Simulation summary

## low-cristobalite SiO₂ (101) facet terminated by single silanols at 4.9/nm², C atom (in C8H13HfO; bonded to 3 H and Hf) of the adsorbed product of the step O-H* + Hf(MeCp)2Me(OMe) → O-Hf(MeCp)Me(OMe)* + MeCpH, surface coverage 0.61 nm⁻²
r2SCAN on r2SCAN+rVV10 geometries results
remark: the product may have lower forms
Bader charge on C in the ground state: -0.43 e
Bader charge of C with the core hole (hole charge included): -1.25 e
screening electrons gained by the adsorbate with the core hole (Bader count, which overstates charge transfer): 0.09